DFT results

| compound | symmetry | theory | result | experiment |
|---|---|---|---|---|
| CsI | Fm-3m, cubic | DFT (LDA) | hole conductivity effective mass (directional harmonic mean) 0.959 m_0; G_VRH 5.16 GPa; aggregate Young's modulus Y (VRH) 13.74 GPa; C11 34.70 GPa; C12 2.85 GPa | CsI (Pm-3m): shear modulus 7.2 GPa; CsI (cubic, Pm-3m): Young's modulus 18 GPa (polycrystal, 293 K) |
| W2IrCu | Pmm2, orthorhombic | DFT (r2SCAN) | volume per atom 14.4 Å³ per atom | - |